Simulation summary

When Ag diffusing by the vacancy mechanism in dititanium nitride (space group P4_2/mnm) (substitutional on the Ti site, paired with V_Ti) is calculated with r²SCAN (remark: not checked against measurements; activation energies built on it missed their lab check), the Em along [001] is 2.51 eV, the upper limit on the migration energy for diffusion in all three dimensions is 2.69 eV and the highest saddle-point energy for solute jumps, relative to the most stable solute–vacancy pair is 0.66 eV.
We ran optB88-vdW on rev-vdW-DF2 geometries on an ordered monolayer of the thiol C6HF5S (R-SH → RS* + ½ H2, R = pentafluorophenyl) on clean gold (111) surface (surface density 2.75 molecules per nm², 1 in each cell) (remark: not checked against measurements; noisy by about 0.05 eV; without the herringbone reconstruction) and found that its substrate workfunction (WF) before SAM deposition is 5.49 eV.
When an O atom (neighbours Zn at 1.96 Å (which has 4 O), Zn at 2.03 Å (4 O), In at 2.05 Å (5 O), In at 2.42 Å (3 O); 3.21 Å from the defect) at an O vacancy holding one H (charge -1; as H on metal; the missing O was bonded to 1 In and 3 Zn; nearest metals Zn at 1.8 Å, Zn at 2.1 Å, In at 2.2 Å, Zn at 2.4 Å and Zn at 3.3 Å) in amorphous In-Zn oxide (In:Zn = 1:1) is calculated with r²SCAN ΔSCF (remark: not checked against measurements; a learned potential made the glass; it may ionize in a larger cell; metals trap two of the electrons, and in HSE06 such forms are almost never as stable as charge +1; without the cell's charged background, about 0.2 eV higher per unit of positive charge), the ΔBE(O 1s) relative to the O mean in the defect-free film is 0.16 eV.
We ran LAK with a full core hole on r²SCAN geometries on an O atom (neighbours Ga at 1.82 Å (which has 4 O), Zn at 1.94 Å (4 O), In at 2.10 Å (5 O)) in amorphous mixed oxide of indium, gallium and zinc in the atomic proportions 1:1:2 (pristine structure from quench run 2, 1 eV line broadening, absolute energy scale set by the measured peak of ZnO) (remark: such values missed their lab check; a learned potential made the glass) and found that its O K-edge onset energy (σ = 0.25 Mb) is 532.00 eV, its center of gravity of the O K-edge absorption from 528 to 548 eV is 538.45 eV, its O K-edge NEXAFS peak position (1st of 3) is 534.4 eV, its hν at the 2nd of 3 O K-edge absorption maxima is 536.3 eV and its energy position of peak 3 of 3 in the O K-edge absorption spectrum is 540.2 eV.
We ran r²SCAN+rVV10 with HSE06 band edges on Re at the Ge position (ReGe) in alpha-germanium telluride (at the chemical-potential limit giving the lowest formation energy, Δμ(Re) = -0.41 eV, Δμ(Ge) = 0 eV (elemental references)) (remark: not checked against measurements) and found that its formation energy in the +2 charge state with the Fermi level at the valence band maximum is 2.48 eV, its formation energy in the +1 charge state with the Fermi level at the valence band maximum is 2.71 eV, its formation energy in the 0 charge state with the Fermi level at the valence band maximum is 3.03 eV, its formation energy in the -1 charge state with the Fermi level at the valence band maximum is 3.52 eV and its energy of defect formation with the Fermi level at the gap centre is 3.03 eV.
When a two-atom system of uncharged Mn and Sr in free space (lowest-energy spin-unrestricted solution found) is calculated with scalar-relativistic r²SCAN, the N↑ − N↓ at 0.6 Å separation is 1, the N↑ − N↓ at 0.7 Å separation is 1, the N↑ − N↓ at 0.8 Å separation is 1, the N↑ − N↓ at 0.9 Å separation is 1, the N↑ − N↓ at 1 Å separation is 1 and the N↑ − N↓ at 1.1 Å separation is 1.
We ran r²SCAN on an O atom (bonded to 2 Ga and 1 Zn; 2.88 Å from the defect) at an O vacancy (charge +2; the missing O was bonded to 1 Ga and 3 Zn; nearest metals Zn at 2.2 Å, Ga at 2.5 Å, Zn at 2.6 Å, Zn at 2.7 Å and Zn at 3.4 Å) in amorphous mixed oxide of indium, gallium and zinc in the atomic proportions 1:3:6 (remark: such values missed their lab check; a learned potential made the glass) and found that its ¹⁷O quadrupolar coupling constant C_Q is 5.62 MHz and its EFG asymmetry parameter η is 0.51.
We ran rev-vdW-DF2//r²SCAN+rVV10 on SiHMe3 adsorbed on bare MgO(100) (coverage 0.71 per nm², intact) (remark: not checked against measurements) and found that its adsorption energy E_ads (negative = exothermic) is -0.36 eV.
When the reaction O-H* + Hf(MeCp)2Me(OMe) → O-Hf(MeCp)2Me* + MeOH (Hf(MeCp)2Me(OMe) = methoxo(methyl)bis(methylcyclopentadienyl)hafnium) at a full inhibitor layer of acetylacetone (enol) (bound by Hacac + OH* → C5H7O2* + H2O; 3.3 per nm²) on amorphous HfO2 with 6.7 OH per nm² (1.19 nm² cell, gas at 10 Pa) is calculated with transition-state theory on rev-vdW-DF2//r²SCAN+rVV10 (remark: not checked against measurements; a higher saddle may lie on the way; a lower path may exist; a spectator ligand has slipped on or left its metal; a surface atom is drawn up, over an unknown barrier; an unconfirmed saddle; one patch of a glass that a learned potential made; with estimated vibrations), the log10 of the net rate per site in s⁻¹ at 150 °C, ignoring competing reactions is -35.6, the log10 of the net rate per site in s⁻¹ at 250 °C, ignoring competing reactions is -29.6 and the log10 of the net rate per site in s⁻¹ at 350 °C, ignoring competing reactions is -25.5.
We ran HISS on nitrogen incorporated in place of oxygen in an amorphous oxide of In, Ga and Zn in the atomic ratio 3:2:1 (at an O site with original Ga–O bonds of 1.88 and 1.89 Å and In–O bonds of 2.25 and 2.29 Å) (remark: a learned potential made the glass; not checked against measurements, and a related check on crystals missed; one site in one model) and found that its (+1/-1) charge transition level below the CBM is 1.33 eV and its (+1/-1) charge transition level above the VBM is 1.99 eV.
We ran detailed balance with unit sticking on rev-vdW-DF2 on surface-bound SiI3CH3 on (10-11)-oriented hexagonal MoSi2 with silicon termination (remark: this method missed its lab check on binding energies) and found that its common logarithm of the desorption rate coefficient k_des in s⁻¹ at 200 °C is 10.5, its common logarithm of the desorption rate coefficient k_des in s⁻¹ at 300 °C is 11.6 and its common logarithm of the desorption rate coefficient k_des in s⁻¹ at 400 °C is 12.4.
We ran HSE06 ΔSCF on r²SCAN+rVV10 geometries on a C atom (bonded to 3 H and C) of intact adsorbed EtOH on hydroxylated wurtzite ZnO(0001) (5.6 bridging OH/nm²) (surface coverage 0.92 nm⁻²) (remark: the slab has an unscreened polarization field; the slab's own field lowers the top's lines by roughly 0.2 eV against the substrate's; at best metastable, as a reacted form is lower; a bond of the surface opens) and found that its C 1s binding energy (referenced to the vacuum level of the adsorbate-free surface, calibrated to one measured line) is 288.71 eV.